Simulation summary

crystal, symmetry, system, method, lowest optical phonon at the zone centre (negative if imaginary) [cm⁻¹]
GaTe, P63/mmc, on the lattice of GaSe, PBE+D3(BJ), 34.08